| Crystal | Symmetry | Functional | Energy relative to the R3m (form 1) structure [meV/atom] |
|---|---|---|---|
| zinc blende ZnS | F4̄3m | DFT-PBE | -0.94 |